First-principles data

Compound, Symmetry, Functional, Result
V₆RhSi, No. 200, r2SCAN meta-GGA, C11 381 GPa; C12 137 GPa; C44 93.9 GPa
KNa₂UBr₆, No. 146, r2SCAN+U, ΔHf -1.83 eV atom⁻¹
Zr₂TiAg, No. 123, r2SCAN meta-GGA, Re εr at 633 nm wavelength -14; Im(ε) at 633 nm 28
TiVO₄, No. 65, r2SCAN+U, maximum spin moment within an atomic sphere 0.83 Bohr magnetons
MnRh₃Ge₂, No. 194, r2SCAN meta-GGA, absorption cross section per unit volume of a small sphere in water from 400 to 700 nm 16 μm²/μm³; absorption cross section per unit volume of a small sphere in water from 700 to 1350 nm 5.3 μm²/μm³
C6H20N2O8P2, P21/c, r2SCAN+rVV10, average C Bader charge 0.11 e; average H Bader charge 0.30 e; average P Bader charge 3.87 e; average O Bader charge -1.52 e; average N Bader charge -1.18 e
Mn(IO₃)₂, No. 4, r2SCAN meta-GGA, electric field gradient (EFG) Vzz at manganese nuclei 2.22 ×10²¹ V/m²; asymmetry parameter η of the Mn EFG tensor 0.58; Mn NQCC (absolute value) 17.7 MHz; highest nuclear quadrupole resonance frequency of manganese 5.02 MHz
LuScCCl2, P3m1, r2SCAN+rVV10, minimum scandium–carbon bond distance d_min 2.37 Å; minimum lutetium–carbon bond distance d_min 2.40 Å; minimum scandium–chlorine bond distance d_min 2.60 Å; minimum lutetium–chlorine bond distance d_min 2.67 Å